{"compound": "As₂F₁₂Sr", "space_group": "P4̄m2, tetragonal", "method": "HSE06+D3", "magnetic moment per atom [μ_B/atom]": 0.00}
{"compound": "Ag₂AlSr₂", "space_group": "Fdd2, orthorhombic", "method": "r²SCAN", "mean atomic volume [Å3/atom]": 27.4}
{"compound": "CuS₃Sb", "space_group": "Pnma, orthorhombic", "method": "HSE", "ρ_calc [g cm⁻³]": 3.85, "energy relative to competing phases [meV per atom]": 79}
{"compound": "(100)-oriented rock-salt HfN surface", "space_group": "Fm3̄m, cubic", "system": "slab: large", "method": "RPBE", "RPBE ΔE_ads(*Cl) [eV]": -2.32}
{"compound": "(213)-oriented AuN₂Sb surface", "space_group": "I4̄2d, tetragonal", "method": "r²SCAN", "remark": "perhaps lowered by a distortion", "surface energy per unit area [J m-2]": 0.24}
{"compound": "Ag₈Al₇IrO₁₆", "space_group": "P3̄m1, trigonal", "method": "r²SCAN", "bulk elastic modulus [GPa]": 172}
{"compound": "FeCoSn2", "space_group": "P2/m", "method": "r²SCAN", "elongation of the Wulff shape": 1.04, "flatness of the equilibrium crystal habit": 1.041, "fractional area of the dominant set of symmetry-equivalent faces on the Wulff polyhedron [%]": 22, "Wulff-shape surface energy Σγ_hkl A_hkl/ΣA_hkl [J m-2]": 1.09, "5 nm particle formation energy [eV/atom]": 0.223, "sphericity of the Wulff shape": 0.93}
{"compound": "Zn2SiO4", "space_group": "Pbca", "system": "carriers: electrons", "method": "HSE06 with spin-orbit coupling where it matters, at 300 K", "conduction-band DOS effective mass from HSE06 [m₀]": 0.38}
{"compound": "Lu2IrGa8", "space_group": "P4/mmm", "system": "(100) surface", "method": "r²SCAN", "surface energy per unit area [J m-2]": 1.18}
{"compound": "(112̄0)-oriented NiAs-type BiPt surface", "method": "r2SCAN+rVV10", "surface energy per unit area [J m-2]": 0.92}
{"compound": "(123̄4)-oriented Mg₅NbRh₆ surface", "space_group": "P3̄m1, trigonal", "method": "r²SCAN", "surface energy per unit area [J m-2]": 2.04}
{"compound": "Cl₃CsMn", "space_group": "R3̄m, rhombohedral", "method": "r2SCAN+U+rVV10", "ρ_calc [g cm⁻³]": 3.55, "energy relative to competing phases [meV per atom]": -21, "experimental value": "density = 3.49 g/cm³ (Cl3CsMn I (rhombohedral, 9-layer), X-ray density)"}
{"compound": "perovskite CaO₃Ru", "method": "r²SCAN", "modulus of elasticity in shear [GPa]": 83, "Young's modulus (Y) [GPa]": 219}
{"compound": "BeCo₂Si", "space_group": "Fm3̄m, cubic", "method": "r²SCAN", "minimum site-exchange energy of two unlike atoms [eV]": 0.94}
{"compound": "BaNdGaO4", "space_group": "P212121", "method": "derived from HSE06, and from the study of self-trapping (r2SCAN, with the carrier's self-interaction removed), with any spin-orbit correction", "remark": "4f levels left out", "calculated bandgap with any SOC correction, minus the depth of the hole polaron level [eV]": 3.46}
{"compound": "Cd₈Ge₇OsP₁₆", "space_group": "I4̄, tetragonal", "method": "r2SCANh", "enthalpy of formation [eV/atom]": -0.15}
{"compound": "AgGaHg₂S₄", "space_group": "Pmn2₁, orthorhombic", "system": "elements: metals", "method": "r2SCAN+rVV10", "minimum site-exchange energy of two unlike atoms [eV]": 0.19}
{"compound": "ordered NaI₀.₅Cl₀.₅", "space_group": "R3̄m, rhombohedral", "method": "r²SCAN", "ρ_calc [g cm⁻³]": 3.12, "energy relative to competing phases [meV per atom]": 36, "cohesive energy [eV/atom]": 2.93}
{"compound": "N₃SrW", "space_group": "C2/c, monoclinic", "method": "r²SCAN", "ρ_calc [g cm⁻³]": 6.42, "energy relative to competing phases [meV per atom]": 119, "cohesive energy [eV/atom]": 5.58}
{"compound": "AsSe₂", "space_group": "C2, monoclinic", "method": "r2SCAN+rVV10, with faces that a learned potential relaxed and DFT didn't", "5 nm particle formation energy from slabs optimized with a machine learning potential rather than DFT [eV/atom]": -0.014}
{"compound": "Y2InGe2", "space_group": "P4/mbm", "system": "(310) surface", "method": "r²SCAN", "surface energy per unit area [J m-2]": 0.88}
{"compound": "O₄ScV", "space_group": "P2/c, monoclinic", "method": "r²SCAN", "ρ_calc [g cm⁻³]": 4.34, "energy relative to competing phases [meV per atom]": 57, "cohesive energy [eV/atom]": 6.43, "experimental value": "O4ScV (I41/amd): density = 3600 kg/m³"}
{"compound": "ScFePd6", "space_group": "Fm-3m", "method": "r²SCAN", "mean atomic volume [Å3/atom]": 15.0}
{"compound": "AgSbTe", "space_group": "Pnma, orthorhombic", "method": "r²SCAN", "enthalpy of formation [eV/atom]": -0.06}
{"compound": "B₂FeW₂", "space_group": "P4/mbm, tetragonal", "method": "r²SCAN", "magnetic moment per atom [μ_B/atom]": 0.00}
{"compound": "ordered CdTe₀.₅S₀.₅", "space_group": "P3m1, trigonal", "method": "r2SCAN+rVV10", "modulus of elasticity in shear [GPa]": 14, "Young's modulus (Y) [GPa]": 38}
{"compound": "Nb5Be2Sb", "space_group": "I4/mcm", "system": "(001) surface", "method": "r²SCAN", "remark": "on the Nb side of (001), next to Nb", "r2SCAN H₂O* dissociation barrier [eV]": 0.16, "final-state energy for H₂O dissociation onto adjacent sites (r2SCAN) [eV]": -3.41, "r2SCAN saddle-point energy for H₂O dissociation [eV]": -0.781}
{"compound": "(010)-oriented O₃Sn₂ surface", "space_group": "P2₁/c, monoclinic", "method": "HSE06, as a correction to r2SCAN+rVV10", "IP (HSE06) [eV]": 6.80, "E_vac − EC (HSE06) [eV]": 4.32}
{"compound": "Mn3Pd7", "space_group": "C2/m", "system": "(30-1) surface", "method": "r²SCAN", "surface energy per unit area [J m-2]": 1.71}
{"compound": "GeSiZr", "space_group": "Cmcm, orthorhombic", "system": "no spin", "method": "r²SCAN", "mean atomic volume [Å3/atom]": 17.5}
{"compound": "AlDyO₃", "space_group": "Pnma, orthorhombic", "method": "HSE", "remark": "4f levels left out", "calculated smallest valence-to-conduction band separation at the same k-point [eV]": 7.45}
{"compound": "Al₃O₂Y₆", "space_group": "I4/mmm, tetragonal", "method": "r2SCAN+rVV10", "modulus of elasticity in shear [GPa]": 31, "Young's modulus (Y) [GPa]": 80}